Simulation summary

a freestanding ZrO₂ membrane with (100) faces and 6 cation layers, derived from the monoclinic P21/c polymorph (with 2 × (O added as a peroxide) on each face per 28 Å² cell) was studied in r²SCAN+rVV10 (remark: not checked against measurements; rough), where its triplet energy relative to the singlet equals 3.1 eV.